Within r2SCAN+U+rVV10, MnMoCl6 in R-3 is found to have a calculated density of 3.35 g/cm³ and a signed distance to the hull of all other phases (positive above) of 36 meV per atom. Within DFT-PBE, TaOs in P4/mmm is found to have a calculated density of 18.96 g/cm³, a cohesive energy per atom of 8.52 eV atom⁻¹ and a Fermi-level density of states of 0.87 per eV per atom. Within DFT-PBE, ZrNi12B6 (zirconium nickel boride) in R-3m, no. 166 is found to have a calculated density of 7.60 g/cm³, a signed distance to the hull of all other phases (positive above) of 57 meV per atom, a cohesive energy per atom of 5.63 eV atom⁻¹ and a Fermi-level density of states of 0.58 per eV per atom. NaNiRuO4 (sodium nickel ruthenium oxide) in P-1, no. 2 was studied in DFT-r2SCAN, where its calculated density equals 4.83 g/cm³, its signed distance to the hull of all other phases (positive above) equals 13 meV per atom and its cohesive energy per atom equals 4.67 eV atom⁻¹. NaLiCa2F6 in Cmc21 was studied in DFT-r2SCAN, where its calculated density equals 2.81 g/cm³, its signed distance to the hull of all other phases (positive above) equals 66 meV per atom and its cohesive energy per atom equals 4.91 eV atom⁻¹. Within DFT-r2SCAN, the Cs-Rb-Au compound Cs2RbAu3 in P-3m1, no. 164 is found to have a calculated density of 5.67 g/cm³, a signed distance to the hull of all other phases (positive above) of 66 meV per atom and a cohesive energy per atom of 2.35 eV atom⁻¹. Within DFT-r2SCAN, NaAgCdSe2 (sodium silver cadmium selenide) in P3m1, no. 156 is found to have a calculated density of 5.51 g/cm³, a signed distance to the hull of all other phases (positive above) of 15 meV per atom and a cohesive energy per atom of 2.75 eV atom⁻¹. Within DFT-r2SCAN, Ni2Ga2S5 (nickel gallium sulfide) in P-3m1, no. 164 is found to have a calculated density of 4.14 g/cm³, a signed distance to the hull of all other phases (positive above) of 3 meV per atom and a cohesive energy per atom of 3.98 eV atom⁻¹. Li2ThTc2O7 (lithium thorium technetium oxide) in I4/mmm, no. 139 was studied in DFT-r2SCAN, where its calculated density equals 6.55 g/cm³, its signed distance to the hull of all other phases (positive above) equals 155 meV per atom and its cohesive energy per atom equals 5.77 eV atom⁻¹. Ti2ZnN in Cmcm was studied in DFT-r2SCAN, where its calculated density equals 5.78 g/cm³, its cohesive energy per atom equals 5.08 eV atom⁻¹ and its Fermi-level density of states equals 0.52 per eV per atom. RbCrCl3 (rubidium chromium chloride) in Pm-3m, no. 221 was studied in DFT-r2SCAN, where its calculated density equals 3.29 g/cm³, its signed distance to the hull of all other phases (positive above) equals -9 meV per atom, its cohesive energy per atom equals 3.42 eV atom⁻¹ and its Fermi-level density of states equals 0.18 per eV per atom. NpAu2Ge2 (neptunium gold germanide) in C2/m, no. 12 was studied in DFT-r2SCAN, where its calculated density equals 12.57 g/cm³, its cohesive energy per atom equals 4.23 eV atom⁻¹ and its Fermi-level density of states equals 0.40 per eV per atom. Within DFT-r2SCAN, ordered InAs0.5P0.5 in P-4m2, no. 115 is found to have a calculated density of 5.14 g/cm³, a signed distance to the hull of all other phases (positive above) of 6 meV per atom and a cohesive energy per atom of 3.14 eV atom⁻¹. Rb2NaLuBr6 (rubidium sodium lutetium bromide) in I4/m, no. 87 was studied in r2SCAN+rVV10, where its calculated density equals 4.27 g/cm³, its signed distance to the hull of all other phases (positive above) equals 5 meV per atom and its cohesive energy per atom equals 3.65 eV atom⁻¹. Within r2SCAN+U, MgMnO3 in R-3 is found to have a calculated density of 4.37 g/cm³ and a signed distance to the hull of all other phases (positive above) of -5 meV per atom. Within DFT-r2SCAN, RbScTe2 (rubidium scandium telluride) in R-3m, no. 166 is found to have a calculated density of 4.67 g/cm³ and a cohesive energy per atom of 3.80 eV atom⁻¹. Within r2SCAN+U, Li5Cr8Mo3O19 in P1 is found to have a calculated density of 5.01 g/cm³ and a signed distance to the hull of all other phases (positive above) of 64 meV per atom. TlYSe2 in R-3m was studied in DFT-r2SCAN, where its calculated density equals 6.43 g/cm³ and its cohesive energy per atom equals 4.43 eV atom⁻¹. As measured, TlYSe2 (monoclinic) has a density of 6.34 g/cm³ (X-ray). UNiSi (uranium nickel silicide) in Pnma, no. 62 was studied in DFT-r2SCAN, where its calculated density equals 11.44 g/cm³, its signed distance to the hull of all other phases (positive above) equals 52 meV per atom and its Fermi-level density of states equals 0.76 per eV per atom. Within DFT-r2SCAN, BaZnSb (barium zinc antimonide) in Immm, no. 71 is found to have a calculated density of 5.62 g/cm³, a signed distance to the hull of all other phases (positive above) of 89 meV per atom, a cohesive energy per atom of 2.84 eV atom⁻¹ and a Fermi-level density of states of 0.40 per eV per atom. Within rev-vdW-DF2, CuBr-IV in P4/nmm is found to have a calculated density of 5.48 g/cm³ and a signed distance to the hull of all other phases (positive above) of 57 meV per atom. Experiment gives CuBr (sphalerite, F-43m) a density of 5.06 g/cm³. ScCu4Sn in F-43m was studied in DFT-r2SCAN, where its calculated density equals 7.95 g/cm³, its signed distance to the hull of all other phases (positive above) equals 98 meV per atom, its cohesive energy per atom equals 4.02 eV atom⁻¹ and its Fermi-level density of states equals 0.64 per eV per atom. ScZnSi (scandium zinc silicide) in Pnma, no. 62 was studied in DFT-r2SCAN, where its calculated density equals 4.65 g/cm³, its signed distance to the hull of all other phases (positive above) equals 4 meV per atom, its cohesive energy per atom equals 3.98 eV atom⁻¹ and its Fermi-level density of states equals 0.56 per eV per atom. the Fe-Ga compound FeGa2 in Fmmm, no. 69 was studied in DFT-r2SCAN, where its calculated density equals 6.70 g/cm³, its cohesive energy per atom equals 3.44 eV atom⁻¹ and its Fermi-level density of states equals 0.385 per eV per atom. Within DFT-r2SCAN, scheelite lanthanum niobate is found to have a calculated density of 5.78 g/cm³, a signed distance to the hull of all other phases (positive above) of -83 meV per atom and a cohesive energy per atom of 7.05 eV atom⁻¹. In experiments on LaNbO4 (monoclinic, C2/c), the density is 5.906 g/cm³ (powder, X-ray density, XRD unit cell). the Na-Hg compound Na5Hg3 in Pbam, no. 55 was studied in DFT-PBE, where its calculated density equals 5.30 g/cm³, its signed distance to the hull of all other phases (positive above) equals 12 meV per atom, its cohesive energy per atom equals 0.95 eV atom⁻¹ and its Fermi-level density of states equals 0.40 per eV per atom. Within r2SCAN+rVV10, La2PI in P63/mmc is found to have a calculated density of 5.86 g/cm³, a cohesive energy per atom of 5.07 eV atom⁻¹ and a Fermi-level density of states of 0.358 per eV per atom. Within DFT-r2SCAN, EuBe3Al2O7 in Cm is found to have a calculated density of 4.85 g/cm³, a signed distance to the hull of all other phases (positive above) of 73 meV per atom and a cohesive energy per atom of 6.20 eV atom⁻¹. Within r2SCAN+U, calcium ferrite (CaFe2O4) in P21/m, no. 11 is found to have a calculated density of 4.19 g/cm³ and a signed distance to the hull of all other phases (positive above) of 37 meV per atom. Experiment gives CaFe2O4 (Pnma) a density of 4.68 g/cm³. Within DFT-r2SCAN, Co3P in I-4 is found to have a calculated density of 8.11 g/cm³, a signed distance to the hull of all other phases (positive above) of 84 meV per atom, a cohesive energy per atom of 4.65 eV atom⁻¹ and a Fermi-level density of states of 0.56 per eV per atom. Cs2PtI6 in Fm-3m was studied in DFT-r2SCAN, where its calculated density equals 5.25 g/cm³, its signed distance to the hull of all other phases (positive above) equals -77 meV per atom and its cohesive energy per atom equals 2.59 eV atom⁻¹. La2Cu2O5 (lanthanum copper oxide) in I41/amd, no. 141 was studied in DFT-r2SCAN, where its calculated density equals 5.85 g/cm³, its signed distance to the hull of all other phases (positive above) equals 339 meV per atom and its cohesive energy per atom equals 5.39 eV atom⁻¹.